1. wurtzite AlN (space group P63mc), Si on Al's site next to a vacancy of N, net spin 1 μB at charge +3 and 0 μB at charge +2, in a metastable form at charge +3: HISS (remark: one charge is never the lowest (negative U); the pair isn't bound at some charges) ΔQ (+3/+2) 2.69 amu^½ Å, largest atomic displacement between the +3 and +2 charge states 0.38 angstrom
2. the reaction CHCC(O)CHCHCC* → CHCCCHCHCC* + O* on Rh(100): harmonic transition-state theory on r²SCAN+rVV10//rev-vdW-DF2 (remark: the same calculation in rev-vdW-DF2 missed its lab check on barriers) log10 of the forward rate coefficient in s⁻¹ at 200 °C -0.2, log10 of the forward rate coefficient in s⁻¹ at 300 °C 2.1, log10 of the forward rate coefficient in s⁻¹ at 400 °C 3.7, log10 of the reverse rate constant in s⁻¹ at 300 °C, per site at unit coverages -2.0
3. gaseous SbH(iPr)2, name: hydridodiisopropylantimony: binary-encounter-Bethe (BEB) theory on Hartree-Fock orbitals with an ωB97M-V threshold (remark: not checked against measurements) k<sub>iz</sub> (Maxwellian, T<sub>e</sub> = 2 eV) 8.2e-16 m³/s, k<sub>iz</sub> (Maxwellian, T<sub>e</sub> = 3 eV) 5.5e-15 m³/s, k<sub>iz</sub> (Maxwellian, T<sub>e</sub> = 5 eV) 3.2e-14 m³/s, k<sub>iz</sub> (Maxwellian, T<sub>e</sub> = 10 eV) 1.6e-13 m³/s
4. rutile tin(IV) oxide (space group P4<sub>2</sub>/mnm), magnesium atom occupying a tin lattice site, total magnetic moment 1 μB for q = -1 and 0 μB for q = -2: DD-r²SCAN + one-dimensional multiphonon theory with HSE06 coupling (remark: the carrier changes its orbital on the way; other routes probably dominate; such values missed their lab check badly, and real capture can be far faster) direct nonradiative multiphonon electron capture cross section at T = 300 K, initial charge state -1 2.9e-22 cm²
5. the aqueous cleavage of the Si-O bond of Si(OH)3-OSi(NH2)3 (a cluster model of silicon oxynitride) by HF2⁻, 3 further explicit waters, etchant at 1 mol/L, associative path: ωB97M-V/C-PCM//B3LYP-D4 (remark: this method missed its lab check) ΔG<sub>RC</sub> relative to isolated reactants (T = 25 °C) 2.6 kJ/mol, Gibbs free energy of the first transition state (Si-F bond formation) relative to the separated reactants at 25 °C 40.2 kJ/mol, relative Gibbs energy of the intermediate adduct (25 °C, separated reactants taken as zero) 21.3 kJ/mol, Gibbs energy at 25 °C of the second transition state, where the silicon–oxygen bond breaks, referenced to infinitely separated reactants 42.9 kJ/mol, G<sub>rel</sub> of the product complex (25 °C, reference: infinitely separated reactants) 21.5 kJ/mol
6. reaction W((CH3)3CN)2(N(CH3)2)2* → W((CH3)3CN)2(N(CH3)2)* + N(CH3)2* on Si-terminated tetragonal WSi2(112): harmonic transition-state theory on RPBE//rev-vdW-DF2 (remark: the saddle has no imaginary mode on a rigid slab; the surface itself rearranges; the barrier may be too low, as DFT didn't follow the whole path) log10 of the forward rate coefficient in s⁻¹ at 200 °C 11.2, log10 of the forward rate coefficient in s⁻¹ at 300 °C 11.6, log10 of the forward rate coefficient in s⁻¹ at 400 °C 11.8, log10 of the reverse rate constant in s⁻¹ at 300 °C, per site at unit coverages -2.8, log10 of the reactive sticking probability at 300 °C -12.4
7. an intermediate of the gas-phase ligand exchange RuCl2(CO)3 + Al(CH3)3 → Ru(CH3)Cl(CO)3 + Al(CH3)2Cl, singlet, with both the old and the new bonds: ωB97X-D3(BJ) entropy with respect to the infinitely separated reactants (298 K, 1 bar) -197.0 J/(mol K), Hirshfeld fragment charge (first reactant) 0.06 e
8. β-trisilicon tetranitride (space group P6<sub>3</sub>/m), silicon antisite on the nitrogen site complexed with a titanium atom occupying a silicon lattice site, charge 0, spin 1/2, on the N site with 3 Si at a mean 1.73 Å, about Cs symmetry, nucleus: Si with 3 N at 1.73 to 1.82 Å and 1 Ti at 2.32 Å, 2.32 Å from the atom with the most spin: DFT-HSE06 Voronoi atomic spin population ρ 0.023 electrons, s-orbital spin population in the atom's PAW sphere -0.007 electrons, atomic p spin population ρ<sub>p</sub> (PAW sphere) -0.004 electrons, d-projected spin magnetization within the atom's PAW sphere 0.008 electrons
9. rutile titanium(IV) oxide, chromium atom occupying a titanium lattice site, charge 0, spin 1, about C2 symmetry, nucleus: Ti with 6 O at 1.90 to 2.01 Å, 2.93 Å from the atom with the most spin, mean of 2 alike: DD-PBE0 on HSE06 geometries (remark: not checked against measurements) ⁴⁷Ti quadrupolar coupling constant -19.9 MHz
10. low-density amorphous structure of InGaZnO<sub>4</sub> at 5.24 grams per cubic centimetre, O atom (bonded to 2 Ga; 2.61 Å from the defect) at an O vacancy holding one H (charge -1; as H on metal; the missing O was bonded to 1 In, 1 Ga and 1 Zn; nearest metals Ga at 1.5 Å, Zn at 1.7 Å, In at 2.3 Å, Zn at 3.0 Å and Zn at 3.3 Å): DFT-r2SCAN (remark: such values missed their lab check; a learned potential made the glass; it may ionize in a larger cell; metals trap two of the electrons, and in HSE06 such forms are almost never as stable as charge +1) ¹⁷O QCC (C_Q) 4.75 MHz, η<sub>Q</sub> 0.63
11. IrO2 (space group P42/mnm), dissolved Rh, rich limits set by the pure elements or spontaneous vacancies, ignoring other compounds: DFT-r2SCAN (remark: not checked against measurements) equilibrium interstitial diffusion activation energy Q in the Ir-rich limit, measured from its lowest-energy site 5.28 eV, equilibrium interstitial diffusion activation energy Q in the O-rich limit, measured from its lowest-energy site 8.14 eV
12. amorphous In-Ga-Zn oxide (In:Ga:Zn = 3:1:1), O atom (bonded to 3 In and 1 Zn at 2.02 to 2.25 Å), defect-free, quenched sample 7: LAK on r²SCAN geometries (remark: such values missed their lab check; a learned potential made the glass) ¹⁷O QCC (C_Q) 2.48 MHz